Computed values

Within rev-vdW-DF2, a (0 0 1)-oriented HfAg surface in P4/nmm, No. 129 (13.1 Å thick layer) is found to have a γ_surf of 2.91 J/m2.
LiRuO2 in Pnnm, No. 58 was studied in GGA-PBEsol, where its average volume per atom equals 8.6 A^3/atom.
ordered In0.2Al0.8As0.2Sb0.2P0.6 in Cm, No. 8 was studied in r2SCAN+D3(BJ) (remark: doubtful), where its me* equals 0.35 m_0.
Within r²SCAN, Co2VSiGe in Cmcm, No. 63 is found to have an average volume per atom of 13.2 A^3/atom.
a (1 1 0)-oriented MnIr4 surface in I4/m, No. 87 (12.7 Å thick layer) was studied in r²SCAN (remark: not the ground state), where its mean nearest-neighbor separation equals 2.596 Å, its height difference between the highest and lowest nuclei in the film equals 11.51 Å and its shortest interatomic distance equals 2.538 Å.
The (100) surface of Ti2Te in I4/mmm (8.7 Å film) was studied in r²SCAN, where its mean nearest-neighbor separation equals 2.826 Å, its height difference between the highest and lowest nuclei in the film equals 7.079 Å and its shortest interatomic distance equals 2.791 Å.
Within HSE, a (1 0 0)-oriented ordered Ba0.5Ca0.5 surface in P4/nmm, No. 129 (7.0 Å thick layer) is found to have a DOS within ~0.2 eV of EF of 1.023 states/eV per atom.
Within r²SCAN, a slab cut parallel to the (110) plane of Sr2Au2Bi (about 14 Å thick, orientation given in the ordered crystal's axes, with barium in place of the outermost strontium) is found to have a DOS within ~0.2 eV of EF of 0.318 states/eV per atom.